[GW (G0W0 from r2SCAN)] orthorhombic LiSi2As3 (space group Cmc21), start: r²SCAN: theoretical band gap = 1.9 eV
[r2SCAN+rVV10] monoclinic TmScRh2Te2 (space group P21/m) (remark: 4f moments left out): net moment = 0.0 μB/atom
[r2SCAN+rVV10] ZnSnSe3 (space group C2221): bulk modulus = 34 GPa
[HSE06] rhombohedral InAlO3 (space group R-3): net moment = 0.0 μB/atom
[r2SCAN, from the optical spectrum] tetragonal MgAuAl (space group P4/nmm): plasma energy of the free electrons = 6.54 eV
[r2SCAN] cubic Cu3Zn (space group Pm-3m): volume = 12 Å³/atom
[HSE06] monoclinic Cu2Ti3Nb2O12 (space group C2): net moment = 0.0 μB/atom
[r2SCAN+DMFT at 600 K with no U on the anions, paramagnetic, from the conductivity under 0.5 eV] rhombohedral Ni10Si2AsO16 (space group R-3m), double counting: following, bands: r2scan, kelvin: 600, wavelength: 5000: plasma energy of the conductivity under 0.5 eV by DMFT = 1.20 eV
[r2SCAN] beta1-Cu3Al (space group Fm-3m): shear modulus = 43 GPa
[HSE06] orthorhombic CsNd2Br7 (space group Cmc21) (remark: 4f levels left out): theoretical band gap = 4.4 eV
[r2SCAN] monoclinic Cu(BF4)F (space group P21/c): shear modulus = 13 GPa, Young's modulus = 31 GPa
[r2SCAN+rVV10] PrNdTe2 (space group R3m): shear modulus = 32 GPa, Young's modulus = 81 GPa
[r2SCAN+U] triclinic Na14Cu7Ti5Sn2O28 (space group P-1) (remark: the magnetic order is undecided): largest atomic moment = 0.69 μB, magnetisation = 0.13 T, lead of parallel spins over the best other order = 0.0 meV per magnetic atom
[r2SCANh] YTiTaO6 (space group P2/m): volume = 12 Å³/atom
[r2SCAN] trigonal CoFe3Al8N12(0001) (space group P3m1): surface energy = 1.5 J/m2
[r2SCAN] cubic LiAl5S8 (space group F-43m): net moment = 0.0 μB/atom
[r2SCAN, from the optical spectrum] orthorhombic CuSe2 (space group Pnnm): plasma energy of the free electrons = 4.75 eV; vs experimental value: CuSe2 (phase not stated): plasma energy = 5.4 eV (approximate, free-carrier part with interband transitions removed, reflectivity Drude-oscillator fit)
[r2SCAN, at 300 K with vibrations] Pr2TaNbO8 (space group C2): volume at 300 K with vibrations by r2SCAN = 13.80 Å³ per atom
[r2SCAN] InGaS2 (space group R3m), (11-20) surface: surface energy = 0.7 J/m2
[Boltzmann equation in r2SCAN] tetragonal ZnB2O4 (space group I-4), temperature: 300: mean lattice thermal conductivity at 300 K by the Boltzmann equation in r2SCAN = 28.51 W/(m K), lattice thermal conductivity in its worst direction at 300 K by the Boltzmann equation in r2SCAN = 28.22 W/(m K), ratio of the best direction's lattice thermal conductivity to the worst's at 300 K by the Boltzmann equation in r2SCAN = 1.03, mean width of the phonons, as a share of their frequency, at 300 K by the Boltzmann equation in r2SCAN = 0.98 %, share of the lattice thermal conductivity that is tunnelling between modes at 300 K by the Boltzmann equation in r2SCAN = 0.77 %
[r2SCAN+rVV10] Mg4InGa3Sb4Se4 (space group Pm): density = 4.49 g/cm³, energy above competing phases = 110 meV/atom, cohesive energy = 3.29 eV/atom
[Boltzmann equation in r2SCAN+U] tetragonal TaVO4 (space group I41md), temperature: 300: mean width of the phonons, as a share of their frequency, in r2SCAN+U at 300 K = 1.7 %, share of the lattice thermal conductivity that is tunnelling between modes at 300 K by the Boltzmann equation in r2SCAN+U = 4.62 %
[r2SCAN+U] Nb6V3O11 (space group P-3m1): density = 5.95 g/cm³, energy above competing phases = 183 meV/atom, states at Fermi level = 0.16 per eV per atom
[r2SCAN+rVV10] wurtzite BeO(10-10) (space group P63mc): surface energy = 1.8 J/m2